ScNi2Si2 (space group I4/mmm), (100) surface, 7.6 Å film by r²SCAN → work function 4.5 eV
orthorhombic InCl (001) (space group Cmcm, No. 63), 20.3 Å thick layer by GGA-PBE → valence band maximum below the vacuum level 5.1 eV
monoclinic VCr<sub>2</sub>Se<sub>2</sub>Te<sub>4</sub> (space group C2/m, No. 12) by rVV10 → theoretical bandgap 0.0 eV
trigonal SnSi<sub>3</sub>C<sub>2</sub>Ge<sub>2</sub> (space group P3m1, No. 156) by PET-OMat-S (machine-learned potential) → formation energy 0.4 eV/atom
monoclinic TiSnS<sub>4</sub> (space group P2/m, No. 10), atomically thin sheet, layer count 4 by DFT-LDA → work function 6.5 eV
trigonal WSTe (space group P-3m1, No. 164), atomically thin sheet, layer count 2 by GGA-PBE → E<sub>vac</sub> − E<sub>CBM</sub> 3.1 eV
orthorhombic ordered PdGe<sub>0.5</sub>Si<sub>0.5</sub> (space group Pmc2<sub>1</sub>, No. 26) by r²SCAN → density of states N(E) averaged over approximately E<sub>F</sub> ± 0.4 eV 0.276 states/eV per atom
trigonal InBPSb (11-20) (space group P3m1, No. 156), 3.9 Å thick layer by PBE0@PBE → valence band maximum below the vacuum level 5.8 eV
layered LiTiO<sub>2</sub> (space group R-3m, No. 166), aluminum incorporated on the lithium sublattice, site fraction 1/7 by GGA-PBEsol → cell length a 2.859 angstrom, unit-cell parameter c 14.80 angstrom, ⟨d⟩ from the doped site to its 6 NNs 1.926 angstrom, change in average atomic volume -1.404 %
Ga3P2As (space group P3m1), (11-20) surface, 7.7 Å film by DFT-LDA → theoretical bandgap 1.0 eV
orthorhombic TiNbO<sub>4</sub> (010) (space group Pnc2, No. 30), 7.0 Å thick layer by GGA-PBE → magnetization M 0.0 μB per atom
orthorhombic NiGe (001), 8.8 Å thick layer by GGA-PBEsol → density of states N(E) averaged over approximately E<sub>F</sub> ± 0.2 eV 0.507 states/eV per atom
4Ha-NbSe<sub>2</sub>, neutral vacancy on the selenium sublattice (site 3 of 4), 36-atom supercell, Se-rich conditions by DFT-LDA (remark: doubtful: it includes the strain energy of another functional's geometry) → energy of formation 2.5 eV
trigonal MnZnTe<sub>2</sub> (10-10) (space group P-3m1, No. 164), 14.2 Å thick layer by DFT-LDA → work function 5.0 eV
monoclinic Ga<sub>6</sub>PN<sub>5</sub> (space group Cm, No. 8) by MACE-MPA-0 (machine-learned potential) → arithmetic mean of the Voigt and Reuss shear moduli 19.31 GPa, isotropic Young's modulus in the Voigt–Reuss–Hill (VRH) scheme 50.92 GPa, largest normal-mode wavenumber at the simulation cell's Brillouin-zone center 351.3 1/cm, enthalpy of mixing ΔH<sub>mix</sub> from the R-3m end members GaP and GaN 37.92 meV/atom
rhombohedral GeSb<sub>2</sub>Te<sub>4</sub> (space group R3m, No. 160) by r²SCAN+rVV10 → theoretical bandgap 0.2 eV